First-principles data

crystal & symmetry & system & functional & computed smallest direct gap [eV] \\
\hline
ordered GeS$_{0.25}$Se$_{0.5}$Te$_{0.25}$ & #6 & (001) plane strained biaxially by +2% & GW (G0W0@PBE) & 1.111 \\
Li$_{2}$P$_{3}$ & #12 & at 1.5 gigapascals & PBEsol+D3(BJ) & 0.719 \\
Pb2ZrSnO6 & P4mm & - & revPBE & 2.265 \\
AsB$_{2}$Sb & #115 & at the lattice parameters of B$_{2}$SbP & PBEsol & 0.763 \\
LiSbO2 & P3m1 & - & HSE06@PBE & 2.396 \\
NbO$_{5}$Ta & #6 & ε_[001] = -0.75%, uniaxial & PBE & 2.505 \\
N$_{2}$SiZn & #160 & ε_[11$\bar{2}$0] = -2.25%, uniaxial & PBE & 0.709 \\
ordered Cd$_{0.5}$Zn$_{0.5}$PtF$_{6}$ & #2 & - & r2SCAN & 2.488 \\